First-principles data

compound  case  functional  remark  solution energy (taking up fluorite CeO2 and giving off monoclinic HfO2) [eV per Ce]  change in vacuum-level offset upon doping (face nearer the dopants minus far face) [eV]
a free-standing (101) film of 6 cation layers cut from tetragonal (P42/nmc) HfO2  indexed on a 3.6 × 3.6 × 5.2 Å cell, bare, doped with 1 Ce for Hf per 45 Å² cell, dopants in the second cation layer  r2SCAN+rVV10  not checked against measurements; the doped film is only metastable  0.389  0.00